First-principles data

Calculations on LaMnPt2 (R-3m) with r2SCAN+SOC yield an orbital magnetic moment of manganese with spins along [0.50 1 −0.12] of 0.007 μB, a μ_orb of Mn (spins ∥ a) of 0.018 μB and a μ_orb of Pt (spins ∥ a) of 0.011 μB.
Calculations on Ti4MnFe3 (P4/mmm) with r2SCAN+SOC yield an orbital moment per Mn atom (M ∥ c) of 0.014 μB and a μ_orb of Mn (spins ∥ a) of 0.015 μB.
Calculations on CrNiB3 (Cmcm) with r2SCAN+SOC yield a Cr orbital moment for magnetization along the b axis of -0.018 μB, a Ni orbital moment for magnetization along the b axis of 0.003 μB and a μ_orb of Cr (spins ∥ a) of -0.013 μB.
Calculations on TiFeNiRh (Pmmm) with r2SCAN+SOC yield a Rh orbital moment for magnetization along the b axis of 0.022 μB.
Calculations on YNiRh4Ga2 (P4/mmm) with r2SCAN+SOC yield an orbital moment per Rh atom (M ∥ c) of 0.016 μB and a μ_orb of Rh (spins ∥ a) of 0.009 μB.
Calculations on Nb2CoPt5 (Amm2) with r2SCAN+SOC yield a Co orbital moment for magnetization along the b axis of 0.037 μB.
Calculations on Li2MnCl5 (Cm) with r2SCAN+SOC yield an orbital magnetic moment of manganese with spins along [0.07 0 1] of -0.006 μB and an orbital magnetic moment of manganese with spins along [1 0 0.87] of 0.006 μB.
Calculations on RhPt2Cu (P4/mmm) with r2SCAN+SOC yield an orbital moment per Rh atom (M ∥ c) of 0.056 μB, an orbital moment per Pt atom (M ∥ c) of 0.080 μB, an orbital moment per Cu atom (M ∥ c) of -0.013 μB, a m_orb(Rh) for M ∥ [110] of 0.025 μB, a m_orb(Pt) for M ∥ [110] of 0.101 μB and a m_orb(Cu) for M ∥ [110] of -0.016 μB.
With r2SCAN+SOC, we obtain for Mn2CuZn6 (P6/mmm) an orbital moment per Mn atom (M ∥ c) of 0.008 μB and a m_orb(Mn) for M ∥ [210] of 0.008 μB.
Calculations on Ti5Co3 (P63/mcm) with r2SCAN+SOC yield an orbital moment per Co atom (M ∥ c) of 0.012 μB and a μ_orb of Co (spins ∥ a) of 0.014 μB.
Calculations on MnZrCl6 (R-3) with r2SCAN+SOC yield an orbital moment per Mn atom (M ∥ c) of 0.004 μB and a μ_orb of Mn (spins ∥ a) of 0.004 μB.
With r2SCAN+SOC, we obtain for Hf6MnGa2 (P-62m) an orbital moment per Mn atom (M ∥ c) of -0.038 μB.
With r2SCAN+SOC, we obtain for Hf3MnNi12 (P4/mmm) an orbital moment per Mn atom (M ∥ c) of 0.017 μB and a μ_orb of Mn (spins ∥ a) of 0.017 μB.
Calculations on WCr2Al (Imm2) with r2SCAN+SOC yield a μ_orb of W (spins ∥ a) of -0.007 μB and a W orbital moment for magnetization along the b axis of -0.004 μB.
Calculations on Ti3Fe4Si4 (Immm) with r2SCAN+SOC yield an orbital moment per Fe atom (M ∥ c) of 0.047 μB and a μ_orb of Fe (spins ∥ a) of 0.047 μB.
Calculations on HfCrSi (Pnma) with r2SCAN+SOC yield a μ_orb of Si (spins ∥ a) of -0.002 μB, an orbital moment per Hf atom (M ∥ c) of -0.020 μB and an orbital moment per Si atom (M ∥ c) of 0.002 μB.